DFT results

Al₃BNAs₃ [Cm, monoclinic] was studied in PET-MAD-S 1.6 (machine-learned potential), where its atomic volume equals 17 Å^3/atom.
HfRh₅ [Cmmm, orthorhombic] was studied in PET-OMAD-S (machine-learned potential), where its minimum optical phonon frequency ω_min at the Γ point (imaginary modes negative) equals 119.1 cm⁻¹.
Within DFT-r2SCAN, C₁₄H₁₂F₁₂I₂N₂ [P1̄, triclinic] (at 2 GPa) is found to have a calculated energy band gap of 4.1 eV.
Ca₆SnSiNF [F4̄3m, cubic] was studied in DFT (LDA), where its VRH shear modulus G equals 48.59 GPa, its E_Hill equals 114.5 GPa, its stiffness matrix element C11 equals 124.2 GPa, its stiffness matrix element C12 equals 27.01 GPa, its stiffness matrix element C44 equals 48.59 GPa and its Poisson's ratio (Voigt–Reuss–Hill average) equals 0.179.
MgO [R3m, rhombohedral] (on the lattice of ZnO) was studied in DFT-r2SCAN, where its mean distance to the closest neighbouring atom equals 1.973 Å and its average distance from the Mg site to its 4 nearest neighbors equals 1.976 Å.
Within DFT (LDA), fluorite-type SrCl₂ is found to have an energy relative to the P63/mmc phase of -138.6 meV/atom.
Pt₂CuZn [I4/mmm, tetragonal] was studied in HSEsol, where its DOS near EF (about ±0.2 eV) equals 0.253 states/eV per atom and its mean carrier speed at the Fermi energy equals 11.13 10⁵ m/s.
Within DFT-PBEsol, ordered PbSe₀.₈Te₀.₂ [P3m1, trigonal] is found to have an atomic volume of 36 Å^3/atom.
Mo5Ni2 [C2/m] (at 6 GPa) was studied in DFT-PBEsol, where its atomic volume equals 14 Å^3/atom.
LiMgRh₈Zn₂Ga₄ [I4/mmm, tetragonal] was studied in DFT-PBEsol, where its atomic volume equals 13 Å^3/atom.
Ba₂MgAgAl₄ [C2/m, monoclinic] (-0.8% uniaxial strain along [010]) was studied in r2SCAN+SOC, where its DOS near EF (about ±0.2 eV) equals 0.586 states/eV per atom.
tetragonal TiIr (-1.6% uniaxial strain along [110]) was studied in DFT-r2SCAN, where its DOS near EF (about ±0.2 eV) equals 0.875 states/eV per atom, its mean carrier speed at the Fermi energy equals 4.562 10⁵ m/s, its strain energy Es equals 2.120 meV/atom and its uniaxial stress σ (positive in tension) equals -2.997 GPa.
PdTe5 [C2/m] (+2% biaxial strain in the (001) plane) was studied in DFT-r2SCAN, where its lattice parameter along the a axis equals 8.131 Å, its unit-cell edge length b equals 4.187 Å, its c-axis lattice parameter equals 10.79 Å, its calculated density equals 6.739 g/cc, its mean distance to the closest neighbouring atom equals 2.813 Å and its shortest Te–neighbor distance in the first coordination shell equals 2.702 Å.
Within DFT-r2SCAN, C8H8BrNSe2 [P21] is found to have a calculated energy band gap of 1.5 eV.
Within DFT-HSE06, Hf2ZrN [Cmmm] is found to have a DOS near EF (about ±0.2 eV) of 0.311 states/eV per atom, a mean carrier speed at the Fermi energy of 5.147 10⁵ m/s, a VRH shear modulus G of 81.42 GPa, an E_Hill of 205.9 GPa, a Poisson's ratio (Voigt–Reuss–Hill average) of 0.264 and a longitudinal sound speed in the polycrystalline material of 4.845 km/s.
ZrB₂C [R3̄m, rhombohedral] was studied in DFT (LDA), where its minimum optical phonon frequency ω_min at the Γ point (imaginary modes negative) equals -81.32 cm⁻¹.